Computed values

gaseous IrH(SiH2Cl)Cl(PF3)3
functional: ωB97X-D3(BJ)
permanent dipole moment: 2.02 D

amorphous In-Ga oxide (In:Ga = 1:5), O atom (neighbours Ga at 1.83 Å (which has 5 O), Ga at 2.00 Å (5 O), In at 2.08 Å (6 O); 2.41 Å from the defect) at interstitial H (charge -1; as H on metal; nearest metals Ga at 1.5 Å, Ga at 2.7 Å, Ga at 2.8 Å, Ga at 2.9 Å and Ga at 3.1 Å)
functional: LAK on r²SCAN geometries
remark: such values missed their lab check; a learned potential made the glass; usually not the lowest form at this charge
¹⁷O QCC (C_Q): 5.96 MHz
EFG asymmetry parameter η: 0.27

hydrogen interstitial (H_i) in amorphous In2O3, averaged over sites
functional: DD-PBE0 + transition-state theory with r²SCAN prefactors
remark: a learned potential made the glass; not checked against measurements; leaves out hops that are too fast for the theory, which lowers the mean
base-10 logarithm of the transition-state-theory rate (per second) of the lowest-barrier proton migration step to another O, q = +1, 400 °C: 9.2

the aqueous cleavage of the Si-O bond of Si(OSiH3)F2-OSiH3 (a cluster model of SiO2) by water, 6 further explicit waters, in pure water, associative path
functional: ωB97M-V/SMD//B3LYP-D4
remark: this method missed its lab check
reactant complex (RC) electronic energy relative to infinitely separated reactants: -32.7 kJ mol⁻¹
electronic energy of the first saddle point (Si–O bond formation) measured from the separated reactants: -26.0 kJ mol⁻¹
electronic energy ΔE of the first intermediate (an adduct) with the separated reactants as zero: -37.2 kJ mol⁻¹
electronic energy of TS2 (2 H transfers) relative to the separated reactants: -36.1 kJ mol⁻¹
E_elec rel. to isolated reactants (2nd intermediate, adduct): -48.6 kJ mol⁻¹
Eel(TS3, Si–O breaking and H transfer) − Eel(separated reactants): -22.2 kJ mol⁻¹

additional N atom in a-Ru72B28, averaged over supercells, no ZPE correction
functional: RPBE on rescaled r²SCAN geometries
remark: not checked against measurements; a most stable site has a host atom moved to another place, and a lower one may have been missed; a learned potential made the glass
ΔE_sol per atom from N2(g) at the lowest-energy site: 0.71 eV

F-43m AlAs host with cadmium incorporated at 3.12% of the aluminum lattice positions (6.8×10²⁰ cm⁻³), neutral dopants arranged periodically, fixed undoped r2SCAN cell, without spin-orbit interaction
functional: DFT-r2SCAN
remark: the same calculation in HSE06 missed its lab check; the mass is rough, as the band is strongly mixed
hole optical effective mass: 0.573 m_0
bare plasma frequency ωp: 1.28 eV

α-cristobalite SiO2(101) surface with 4.9 single silanol groups per nm², band of the O-H stretch of weakly hydrogen-bonded OH bonded to Si and Zn (one mode per cell) at the reacting site before the step Zn-O-H* + Hf(NMe2)4 → Zn-O-Hf(NMe2)3* + HNMe2 (earlier: ZnMe2 binds at O-H and loses Me as CH4, then H2O replaces the grafted group's Me with OH, releasing CH4), cell area 1.6 nm²
functional: r²SCAN+rVV10
remark: such values missed their lab check in r2SCAN+rVV10; rough for a hydrogen-bonded group
band position with Morse anharmonic correction: 3475 cm⁻¹

clean Si(111)-2×2 with adatoms, reaction SnCl4(g) → SnCl3* + Cl* (dissociative adsorption; SnCl3 goes to the Si rest atom and Cl to the Si adatom) at an adatom and the nearest rest atom (bare Si and bare Si), 1.54 nm² cell
functional: r²SCAN+rVV10
Δμz (outward), adsorbed-product state minus pre-step surface: -0.50 e Å

reaction Si3H8* → SiH3SiH2* + SiH3* on Ni/Si-terminated NiSi(111) precovered with 8.6 CO per nm², surface cell area 1.16 nm²
functional: RPBE//rev-vdW-DF2
remark: the surface itself rearranges; the layer rearranges into a higher form than its reference, and a lower one may exist; the barrier may be too high, as the path starts above the reactants' lowest state
Ea of the reverse step, with the products adsorbed apart as the reference: 3.46 eV

amorphous In-Ga-Zn oxide (In:Ga:Zn = 1:2:1), O atom (bonded to 2 Ga and 1 Zn; 3.70 Å from the defect) at interstitial H (charge +1; as a hydroxyl; nearest metals Ga at 2.4 Å, Ga at 2.4 Å, Zn at 2.6 Å, Zn at 2.7 Å and In at 2.8 Å)
functional: LAK on r²SCAN geometries
remark: such values missed their lab check; a learned potential made the glass
¹⁷O QCC (C_Q): 5.26 MHz

niobium carbide (Fm-3m), Be-for-Nb substitution
functional: PBEsol on r²SCAN geometries
remark: not checked against measurements; the ideal crystal is unstable in this method
defect formation energy of dissolved Be, chemical potentials fixed by bulk Be and bulk Nb: 3.39 eV

amorphous In-Ga-Zn oxide (In:Ga:Zn = 5:1:6), O atom (of a hydroxyl; neighbours In at 2.24 Å (which has 6 O), In at 2.28 Å (6 O), In at 2.34 Å (6 O); H at 0.996 Å; 1.0 Å from the defect) at interstitial H (charge +1; as a hydroxyl; nearest metals Zn at 2.4 Å, In at 2.5 Å, In at 2.6 Å, In at 2.7 Å and In at 3.0 Å), 1 eV broadening, energy scale calibrated to ZnO's measured peak
functional: r²SCAN with a full core hole
remark: not checked against measurements; a learned potential made the glass; the structure isn't a minimum in HSE06
maximum cross-section σ_max of the 1st of 2 O K-edge absorption peaks: 0.95 Mb
σ_peak (O K-edge, 2nd of 2 peaks): 1.29 Mb

S on O's site near the interface of amorphous HfO2 on monolayer MoS2, 1.4 Å into the amorphous HfO2 from interface 2, at a site bonded to 3 Hf
functional: TASK
remark: one site in one model; a nearby site is lower; a lower state of another sort isn't counted; includes a wider rearrangement of the stack; the same calculation in HSE06 missed its lab check
U_eff = E(q+1) + E(q−1) − 2E(q) at q = +2: 1.75 eV

zinc-blende InP (F-43m), Si on In's site next to a vacancy of P, charge +1, Cs symmetry, local vibrational mode: the 2nd highest of 5
functional: DFT-r2SCAN
harm. freq.: 422 cm⁻¹
harmonic vibrational frequency (64-site supercell, single k-point): 433 cm⁻¹
wavenumber ν̃ in the harmonic approximation (Si-30 replacing Si-28 on the defect's Si site): 414 cm⁻¹

RuCl(CO)2(ads) → Ru(CO)2(ads) + Cl(ads) on the Ru(0001) surface
functional: harmonic transition-state theory on r²SCAN+rVV10//rev-vdW-DF2
remark: the same calculation in rev-vdW-DF2 missed its lab check on barriers; a ligand is bound by another atom than usual
log10 kb (s⁻¹ per site, unit coverages) at 300 °C: 7.4

H3O⁺-mediated Si–N hydrolysis in the SiN_x cluster model SiF3-NHSiH3 in aqueous acid, explicit solvation by 2 further H2O, 1 mol dm⁻³ etchant, by an associative mechanism
functional: ωB97M-V/SMD//B3LYP-D4
remark: this method missed its lab check
relative Gibbs energy of intermediate 3 (adduct, 25 °C, separated reactants = 0): -6.0 kJ mol⁻¹
Gibbs free energy of TS4 (Si–O cleavage and H transfer) relative to the separated reactants at 25 °C: 31.5 kJ mol⁻¹
ΔG of adduct intermediate IM4 with respect to the separate reactants at 25 °C: 5.0 kJ mol⁻¹
Gibbs energy of the fifth transition state relative to the separated reactants (Si-N breaks and 2 H transfers, 25 °C): 26.2 kJ/mol
product-complex free energy at 25 °C, referenced to the free reactants: -38.7 kJ mol⁻¹

2H-aluminum nitride, Co-for-Al substitution, charge +1, spin 5/2, about C3v symmetry, nucleus: Co with 4 N at 1.90 Å, part of the defect and with the most spin
functional: DD-PBE0 on HSE06 geometries
remark: not checked against measurements
CQ(⁵⁹Co): 13.5 MHz

amorphous In-Zn oxide (In:Zn = 5:1), In atom (bonded to 6 O at 2.08 to 2.53 Å), defect-free, quenched sample 6
functional: LAK on r²SCAN geometries
remark: such values missed their lab check, which had only other elements; a learned potential made the glass
C_Q(¹¹⁵In): 330 MHz

beryllium selenide (F-43m), cleavage on the (110) plane, separated between two adjacent mixed Be–Se layers, originally 1.83 Å apart
functional: DFT-r2SCAN
cleavage stress σ at an opening of 0.15 Å (unrelaxed): 8.60 GPa
cleavage stress σ at an opening of 0.3 Å (unrelaxed): 13.3 GPa
cleavage stress σ at an opening of 0.45 Å (unrelaxed): 15.2 GPa
cleavage stress σ at an opening of 0.54 Å (unrelaxed): 15.5 GPa
cleavage stress σ at an opening of 0.6 Å (unrelaxed): 15.4 GPa
cleavage stress σ at an opening of 0.8 Å (unrelaxed): 14.0 GPa

osmium (P63/mmc), free-standing 0.69 nm thick (11-20) film, 5-monolayer film, J ∥ [0001], 300 K
functional: PBEsol on rescaled r²SCAN geometries
remark: not checked against measurements
conductivity relative to bulk at the same constant relaxation time: 0.436

SiH3CH3 adsorbed on Si-terminated IrSi(011) (axes b < a < c) precovered with 4.4 PF3 per nm², surface cell area 1.57 nm²
functional: r²SCAN+rVV10//rev-vdW-DF2
remark: the same calculation in rev-vdW-DF2 missed its lab check on clean surfaces; it may split as it lands
change in E_ads with respect to the pristine surface (positive = less strongly bound): 0.19 eV

gallium nitride (P63mc), recoiling Ga atom, wurtzite, PKA bonded to 4 N, 192-atom supercell at 0 K, recoil along [-0.52 1 -0.48 0.13], 41° from the nearest bond direction, impact parameter 0.5 Å to the Ga atom 3.2 Å ahead, single trajectory at 46.9 eV recoil energy
functional: r²SCAN molecular dynamics
recoil atom displacement after 59.12 fs: 2.95 Å
recoil atom displacement after 87.86 fs: 2.83 Å
recoil atom displacement after 128.75 fs: 2.61 Å
recoil atom displacement after 194.39 fs: 1.95 Å
recoil atom displacement after 291.94 fs: 2.01 Å
recoil atom displacement after 434.96 fs: 3.27 Å

amorphous Ta3N5, one Ar atom
functional: r²SCAN+rVV10
remark: not checked against measurements; a learned potential made the glass; in some cells a lower path may be missing, or what the saddle joins is unconfirmed, or the barrier is only a lower bound for its path
median percolation barrier for permeation through 5 glass cells, each measured from the free gas: 5.70 eV
activation energy for permeation with ZPE correction (peak of the most favourable route through the glass, measured from the free gas, median across 5 cells): 5.74 eV

splitting of surface-bound MoCl5 into adsorbed MoCl4 and one chlorine adatom on the silicon-terminated (110) face of Mo3Si precovered with 17.7 molybdenum atoms per square nanometer, surface cell area 1.35 nm²
functional: RPBE//rev-vdW-DF2
remark: a reactant or product has no intact minimum; the clean surface's value is doubtful; further bonds break past the saddle
transition-state energy relative to that on the clean surface, both referenced to the gas phase: -4.18 eV

cobalt (P63/mmc), randomly placed interstitial B atoms, c = 6.2/100 per lattice site, FM starting guess
functional: LDA on PBEsol geometries
remark: many defects may have changed form on relaxing; not fully relaxed
site-averaged absolute magnetic moment: 1.34 μB
maximum absolute atomic magnetic moment: 1.61 μB

cubic gallium arsenide, Ti interstitial, charge +1, spin 3/2, about Td symmetry, nucleus: Ga with 4 As at 2.45 to 2.46 Å, 6.21 Å from the atom with the most spin, mean of 12 alike
functional: DFT-HSE06
net unpaired spin inside the atomic Voronoi polyhedron: 0.001 electrons
p-projected spin magnetization within the atom's PAW sphere: 0.001 electrons

H interstitial near the o-Hf0.5Zr0.5O2(100)/a-Al2O3 interface, 1.4 Å into the amorphous Al2O3 from interface 1, bonded to 1 O at charge +1, bonded to 1 Hf + 1 Zr at charge -1, Fermi level at the VBM of orthorhombic Hf0.5Zr0.5O2, against H2 molecules
functional: DFT-r2SCAN
remark: one site in one model; the H stays a proton, with its electrons on the stack's own atoms; not checked against measurements
defect formation energy in charge state 0: 1.54 eV

Sc-Al compound ScAl (Pm-3m), Li diffusing by the vacancy mechanism, on the Al sublattice, in a pair with one Al vacancy
functional: RPBE on r²SCAN geometries
remark: not checked against measurements
vacancy–solute binding energy, positive for attraction: -0.06 eV

Si vacancy with added 2 H near the interface of nitrided SiO2 on 4H-SiC(11-20), 4H-SiC side, 2.2 Å from interface no. 1
functional: DFT-HSE06
remark: one site in one model; a broken-symmetry spin state; this method missed its lab check
thermodynamic charge-state transition energy (0/-1) measured from the valence band top of 4H-SiC: 1.49 eV

hydroxylated hexagonal La2O3(0001), with 10.0 OH per nm², surface O atom (bonded to H and 2 La, and to Zn of the adsorbate; level with the adsorbate-free surface's top heavy atom; one of 3 alike) beside the adsorbed product of the step O-H* + ZnEt2 → O-ZnEt* + C2H6, coverage 0.83 per nm²
functional: r²SCAN+rVV10
remark: one of several forms of this termination; the surface is metastable, as it has a lower form; the product may have lower forms
d_O-H: 0.96 Å
shortest O–La bond length: 2.49 Å
length of the longest oxygen–lanthanum bond: 2.59 Å
d(O–Zn_ads): 2.04 Å

AsH3 adsorbate on the (110) face of fluorinated rutile SnO2, 4.7 terminal F/nm² and 4.7 bridging F/nm², adsorbed without dissociation, 0.78/nm²
functional: rev-vdW-DF2//r²SCAN+rVV10
remark: not checked against measurements; depends on the slab's thickness
Ead (negative values indicate attraction to the surface): -0.44 eV

anatase TiO2 (I41/amd), Co on Ti's site, net spin 3 μB at charge 0 and 4 μB at charge -1, in a metastable form at charge 0
functional: DD-r²SCAN
remark: the same atoms are lower as another defect; a lower electronic state was found; such values missed their lab check
vertical PL energy, conduction band electron captured by the defect at q = 0: 1.84 eV
vertical absorption energy for exciting an electron from the defect at charge -1 to the conduction band: 3.88 eV